Within r2SCAN+rVV10, ScBiS<sub>3</sub> (space group P2<sub>1</sub>/m, #11) is found to have a first-neighbor distance r(Sc–S) of 2.53 angstrom and a first-neighbor distance r(Bi–S) of 2.64 angstrom. C<sub>4</sub>H<sub>16</sub>As<sub>2</sub>N<sub>2</sub>O<sub>8</sub> (space group P2<sub>1</sub>/c, #14) was studied in r2SCAN+rVV10, where its first-neighbor distance r(H–O) equals 1.01 angstrom, its first-neighbor distance r(H–N) equals 1.05 angstrom, its first-neighbor distance r(C–H) equals 1.09 angstrom and its first-neighbor distance r(As–O) equals 1.66 angstrom. NpAgTl<sub>2</sub>Br<sub>8</sub> (space group P2/m, #10) was studied in r2SCAN+U, where its first-neighbor distance r(Ag–Br) equals 2.58 angstrom, its first-neighbor distance r(Np–Br) equals 2.77 angstrom and its first-neighbor distance r(Tl–Br) equals 3.11 angstrom. Within DFT (r2SCAN), NaCsSi<sub>2</sub>O<sub>5</sub> (space group Pna2<sub>1</sub>, #33) is found to have a first-neighbor distance r(Si–O) of 1.57 angstrom, a first-neighbor distance r(Na–O) of 2.24 angstrom and a first-neighbor distance r(Cs–O) of 3.02 angstrom. Within r2SCAN+rVV10, C<sub>5</sub>H<sub>9</sub>N<sub>3</sub> (space group P2<sub>1</sub>2<sub>1</sub>2<sub>1</sub>, #19) is found to have a first-neighbor distance r(H–N) of 1.01 angstrom, a first-neighbor distance r(C–H) of 1.08 angstrom and a first-neighbor distance r(C–N) of 1.32 angstrom. Within DFT (r2SCAN), A15 Cr is found to have a d<sub>NN</sub>(Cr–Cr) of 2.25 angstrom. Cu<sub>9</sub>Mg<sub>2</sub>Nd (space group P6<sub>3</sub>/mmc, #194) was studied in DFT (r2SCAN), where its d<sub>NN</sub>(Cu–Cu) equals 2.45 angstrom, its first-neighbor distance r(Mg–Cu) equals 2.85 angstrom and its first-neighbor distance r(Nd–Cu) equals 2.89 angstrom. Ag6AmF12 (space group P-1) was studied in DFT (r2SCAN), where its first-neighbor distance r(Ag–F) equals 2.11 angstrom and its first-neighbor distance r(Am–F) equals 2.11 angstrom. Within DFT (r2SCAN), Nb<sub>2</sub>ZrB<sub>4</sub> (space group Immm, #71) is found to have a d<sub>NN</sub>(B–B) of 1.86 angstrom, a first-neighbor distance r(Nb–B) of 2.41 angstrom and a first-neighbor distance r(Zr–B) of 2.50 angstrom. Y2PtAgGa4 (space group Amm2) was studied in DFT (r2SCAN), where its d<sub>NN</sub>(Ga–Ga) equals 2.55 angstrom, its first-neighbor distance r(Pt–Ga) equals 2.66 angstrom, its first-neighbor distance r(Ag–Ga) equals 2.69 angstrom, its first-neighbor distance r(Y–Pt) equals 2.96 angstrom and its first-neighbor distance r(Y–Ag) equals 2.98 angstrom. Within DFT (r2SCAN), Nb6VCr (space group I4/mmm) is found to have a first-neighbor distance r(Nb–Cr) of 2.77 angstrom, a first-neighbor distance r(Nb–V) of 2.77 angstrom and a d<sub>NN</sub>(Nb–Nb) of 2.83 angstrom. RbBaCuCl4 (space group P21/m) was studied in r2SCAN+rVV10, where its first-neighbor distance r(Cu–Cl) equals 2.25 angstrom, its first-neighbor distance r(Ba–Cl) equals 3.06 angstrom and its first-neighbor distance r(Rb–Cl) equals 3.30 angstrom. La<sub>2</sub>CaSr<sub>3</sub>Te<sub>6</sub> (space group C2/m, #12) was studied in r2SCAN+rVV10, where its first-neighbor distance r(Ca–Te) equals 3.20 angstrom, its first-neighbor distance r(La–Te) equals 3.24 angstrom and its first-neighbor distance r(Sr–Te) equals 3.27 angstrom. Sn<sub>2</sub>Ni<sub>9</sub>Sc (space group P4/mmm, #123) was studied in DFT (r2SCAN), where its d<sub>NN</sub>(Ni–Ni) equals 2.59 angstrom, its first-neighbor distance r(Ni–Sn) equals 2.60 angstrom and its first-neighbor distance r(Sc–Ni) equals 2.60 angstrom. Hf2In4Ga (space group P4/mbm) was studied in DFT (r2SCAN), where its first-neighbor distance r(Hf–Ga) equals 2.86 angstrom and its first-neighbor distance r(In–Ga) equals 3.01 angstrom. Within r2SCAN+rVV10, C<sub>5</sub>H<sub>9</sub>N<sub>3</sub>O (space group P2<sub>1</sub>/c, #14) is found to have a first-neighbor distance r(H–O) of 0.99 angstrom, a first-neighbor distance r(H–N) of 1.01 angstrom, a first-neighbor distance r(C–H) of 1.08 angstrom and a first-neighbor distance r(C–N) of 1.33 angstrom.